{"compound": "Fm-3m CaO (100)/P63mc GaN (11-20)", "method": "r2SCAN+rVV10", "work of separation [J/m²]": 0.88, "smallest atom-to-atom distance between the two slabs [Å]": 1.97, "potential step due to the interface dipole [eV]": -2.12}
{"compound": "Ni (001)/baryte-type BaSO4 (100)", "method": "r2SCAN+rVV10", "remark": "this method failed a lab check: a work of adhesion's change between two substrates", "work of separation [J/m²]": 0.68, "work of adhesion (capped at twice the metal surface energy) [J/m²]": 0.68, "wetting angle θ [degrees]": 140}
{"compound": "P63/mmc K3Sb (0001)/P-3m1 Hf2N2S (0001)", "method": "r2SCAN+rVV10", "work of separation [J/m²]": 0.36, "shortest nearest-neighbour distance across the interface [Å]": 3.25, "interfacial dipole shift [eV]": -1.93}
{"compound": "Fddd TiSi2(111) on Fm-3m TiC(100)", "method": "r2SCAN+rVV10", "work of separation [J/m²]": 2.07, "shortest nearest-neighbour distance across the interface [Å]": 1.81, "interfacial contact potential [eV]": -0.06}
{"compound": "Li (110)/Mo-ended A15-type Mo3Si (001)", "method": "r2SCAN+rVV10", "work of separation [J/m²]": 2.24, "work of adhesion (capped at twice the metal surface energy) [J/m²]": 1.10, "wetting angle θ [degrees]": 0, "interface spacing [Å]": 1.33}
{"compound": "In(101) on Ti2N(101) (anti-rutile structure)", "method": "r2SCAN+rVV10", "remark": "this method failed its lab check", "work of separation [J/m²]": 2.43, "work of adhesion (capped at twice the metal surface energy) [J/m²]": 1.03, "wetting angle θ [degrees]": 0}
{"compound": "I41/amd ScPO4 (110)/Cmc21 Zn2PN3 (100)", "method": "r2SCAN+rVV10", "work of separation [J/m²]": 0.36, "shortest nearest-neighbour distance across the interface [Å]": 2.21, "interfacial dipole shift [eV]": -0.63}
{"compound": "P4/mmm NbIr (110)/Pm-3m LaAlO3 (110)", "method": "r2SCAN+rVV10", "remark": "this method failed a lab check: work of separation", "work of separation [J/m²]": 2.36}
{"compound": "Im-3m K(100) on Fm-3m MgO(100)", "method": "r2SCAN+rVV10", "remark": "this method failed a lab check: work of separation", "work of separation [J/m²]": 0.20}
{"compound": "Li(110) on Nb2C(01−12) (anti-CdI2 structure)", "method": "r2SCAN+rVV10", "work of separation [J/m²]": 2.10, "work of adhesion (capped at twice the metal surface energy) [J/m²]": 1.10, "wetting angle θ [degrees]": 0, "interface spacing [Å]": 1.63}
{"compound": "P63/mmc Cd (0001)/Fd-3m ZrMo2 (111)", "method": "r2SCAN+rVV10", "work of separation [J/m²]": 3.41, "shortest nearest-neighbour distance across the interface [Å]": 2.95, "interfacial contact potential [eV]": -0.59}
{"compound": "Pnma Sb2Se3(100) on I-43m Li3NbO4(110)", "method": "r2SCAN+rVV10", "work of separation [J/m²]": 0.28, "shortest nearest-neighbour distance across the interface [Å]": 2.26, "interfacial dipole shift [eV]": 0.62}
{"compound": "P6/mmm HfB2 (10-11)/P63/mmc V2AlC (0001)", "method": "r2SCAN+rVV10", "work of separation [J/m²]": 4.57, "shortest nearest-neighbour distance across the interface [Å]": 2.10, "interfacial contact potential [eV]": -0.62}
{"compound": "Pnnm CuSe2 (010)/P63mc CdSe (10-10)", "method": "r2SCAN+rVV10", "remark": "this method failed a lab check: work of separation", "work of separation [J/m²]": 0.32}
{"compound": "Y(0001) on B-ended ZrB2(0001) (aluminium diboride structure)", "method": "r2SCAN+rVV10", "work of separation [J/m²]": 5.40, "work of adhesion (capped at twice the metal surface energy) [J/m²]": 2.42, "wetting angle θ [degrees]": 0, "interface spacing [Å]": 1.88}
{"compound": "Cu3Au (111)/Sr-ended orthorhombic perovskite-type SrHfO3 (010)", "method": "r2SCAN+rVV10", "remark": "this method failed a lab check: a work of adhesion's change between two substrates", "work of separation [J/m²]": 0.90, "work of adhesion (capped at twice the metal surface energy) [J/m²]": 0.90, "wetting angle θ [degrees]": 116}